* orthorhombic Ag3Zn6Ga2BO12 in I222, no. 23: MACE-MPA-0 (machine-learned potential) shear modulus (Hill average) 35.36 GPa, Young's modulus (Hill average) 96.60 GPa, highest zone-centre vibration of the computed cell 791.1 cm⁻¹, energy of mixing from AgZn2BO4 and AgZn2GaO4 in the I-42m structure 8.050 meV/atom, Poisson's ratio (Hill average) 0.366, longitudinal speed of sound in a polycrystal 5.314 km/s
* orthorhombic CsRbTe3 (cesium rubidium telluride) in Cmc21, no. 36, (110) slab, 6.8 Å slab: HSE12 calculated smallest direct gap 2.210 eV